First-principles data

Calculations on a Si dangling bond (backed by two Si and one O) near the interface of HfSiO4 on Si(001) (0.6 Å into the Si from interface 2, the lower (001) face of Si against HfSiO4, total charge 0, reaction: Si• + HCl → Si-Cl + H) with r²SCAN (remark: one path at one site in one model; the released atom ends up bonded, not free; an end point may not be fully relaxed; the path dips below its end; not checked against measurements) yield a final-state energy, E_FS, with the bare neutral dangling bond and HCl in the gas phase as the energy zero of 0.31 eV.